{"formula": "tetragonal ZrS (001)/trigonal PtS2 (0001) interface", "xc": "r2SCAN+rVV10", "shortest nearest-neighbour distance across the interface [angstrom]": 2.83, "interface dipole Δ [eV]": -1.82}
{"formula": "Co (0001) on top of Mg2SiO4 (100)", "xc": "r2SCAN+rVV10 with HSE06 band edges", "barrier height ΦBn [eV]": 3.63}
{"formula": "β-In0.5Ga1.5O3/β-In0.25Ga1.75O3 on β-In0.5Ga1.5O3(010)", "xc": "a dielectric-dependent hybrid with spin–orbit coupling", "remark": "this method failed a lab check: barrier for holes", "valence-band edge of the first layer above that of the second layer [eV]": 0.016}
{"formula": "Ru3Ir/amorphous SiO2 interface", "xc": "r2SCAN", "remark": "a learned potential made the glass", "effective work function (EWF) [eV]": 4.418, "work function of the separated electrode [eV]": 4.578, "unrelaxed work of separation [J m⁻²]": 0.771}
{"formula": "CuPd(110) on BN(110) (zinc blende structure)", "xc": "r2SCAN+rVV10 with HSE06 band edges", "barrier height ΦBn [eV]": 2.79}
{"formula": "film of Ni2Si on GaAs (100)", "xc": "r2SCAN", "interfacial energy γ [J m⁻²]": 1.56}
{"formula": "α2-Ti3Al (10-10)/orthorhombic BaGeO3 (001) interface", "xc": "r2SCAN+rVV10", "shortest nearest-neighbour distance across the interface [angstrom]": 2.03, "interface dipole Δ [eV]": 2.52}
{"formula": "tetragonal TiAl (001)/zircon-type HfSiO4 (100) interface", "xc": "r2SCAN+rVV10", "remark": "this method failed a lab check: work of separation", "ideal work of separation (W_sep) [J m⁻²]": 2.12}
{"formula": "InAs0.8125Sb0.1875/In0.4375Al0.5625As0.5Sb0.5, pseudomorphic on GaSb(001)", "xc": "HSE06 with spin–orbit coupling", "conduction-band edge of the second layer above that of the first layer [eV]": 0.905, "valence-band edge of the first layer above that of the second layer [eV]": 0.101, "calculated bandgap of the first layer [eV]": 0.111, "calculated bandgap of the second layer [eV]": 1.117}
{"formula": "Sc_Ni substitutional defect at the interface between NiSi(010) and Si(001)", "case": "1.69×10¹⁴ cm⁻²", "xc": "r2SCAN", "remark": "another sort of site lies lower; a lone dopant may differ; an idealized interface; this method failed its lab check", "barrier height for electrons (ΦB,n) [eV]": 0.37, "p-type Schottky barrier height [eV]": 0.41}
{"formula": "P63mc MoN(10-10) on P63/mmc CuAlO2(10-10)", "xc": "r2SCAN+rVV10", "remark": "this method failed a lab check: work of separation", "ideal work of separation (W_sep) [J m⁻²]": 1.99}
{"formula": "amorphous Al0.9Ge0.1O1.55/GaN gate stack", "xc": "dielectric-dependent PBE0", "remark": "a learned potential made the glass", "calculated Eg,ins [eV]": 7.009}
{"formula": "KNbO3/Ba0.5Pb0.5Sn0.25Ti0.75O3, pseudomorphic on La0.5Y0.5ScO3(001)", "xc": "a dielectric-dependent hybrid with spin–orbit coupling", "remark": "this method failed a lab check: barrier for electrons", "conduction-band edge of the second layer above that of the first layer [eV]": 0.387}
{"formula": "monoclinic CuAl (10-1)/monoclinic HfSe3 (001) interface", "xc": "r2SCAN+rVV10", "shortest nearest-neighbour distance across the interface [angstrom]": 2.37, "interface dipole Δ [eV]": -0.51}
{"formula": "R-3m Bi2GeTe4(0001) on Pnma BiF3(100)", "xc": "r2SCAN+rVV10 with HSE06 band edges", "valence-band edge of the film above that of the substrate [eV]": 3.04}
{"formula": "film of VPt3 on β-Ga2O3 (-201)", "xc": "r2SCAN", "interfacial energy γ [J m⁻²]": 1.40}
{"formula": "chalcopyrite CuBS2 (103) with a tetragonal Ti5Si4 (001) overlayer", "xc": "r2SCAN+rVV10 with HSE06 band edges", "remark": "this method failed a lab check: a barrier's change between two metals on one substrate", "barrier height ΦBn [eV]": 1.20, "barrier height ΦBp [eV]": 1.54}
{"formula": "P42/mnm TaO2(110) on I4/mmm Sr3Ti2O7(001)", "xc": "r2SCAN+rVV10", "remark": "this method failed a lab check: work of separation", "ideal work of separation (W_sep) [J m⁻²]": 1.24}
{"formula": "Os (0001) on top of TiO2-terminated BaTiO3 (001)", "xc": "r2SCAN+rVV10 with HSE06 band edges", "barrier height ΦBn [eV]": 0.09}
{"formula": "Ni (111) on top of BaWO4 (101)", "xc": "r2SCAN+rVV10", "film–substrate separation [angstrom]": 2.22}
{"formula": "rhombohedral YOF (0001)/cubic CoSi2 (111) interface", "xc": "r2SCAN+rVV10", "remark": "an idealized interface; this method failed its lab check", "relaxed-ion A/C of the interface [m²/F]": -7.1, "static EOT adder with relaxed ions [angstrom]": -2.5}
{"formula": "film of Ti on CdSe (10-10)", "xc": "r2SCAN with HSE06 band edges", "remark": "this method failed a lab check: a barrier's change between two contacts on one III–V crystal; this method failed a lab check: a barrier's change between two nitrides or other such compounds on Si or Ge", "barrier height ΦBn [eV]": -0.28, "barrier height ΦBp [eV]": 1.70}
{"formula": "tetragonal TiAlN2 (001) [rock salt (100)]/tetragonal AgGaS2 (101) interface", "xc": "r2SCAN+rVV10", "shortest nearest-neighbour distance across the interface [angstrom]": 2.60, "interface dipole Δ [eV]": -3.74}
{"formula": "In0.875Al0.125As0.1875P0.8125/In0.9375Al0.0625P on InP(001)", "xc": "HSE06 with spin–orbit coupling", "conduction-band edge of the second layer above that of the first layer [eV]": 0.004, "valence-band edge of the first layer above that of the second layer [eV]": 0.072, "calculated bandgap of the first layer [eV]": 1.407, "calculated bandgap of the second layer [eV]": 1.483}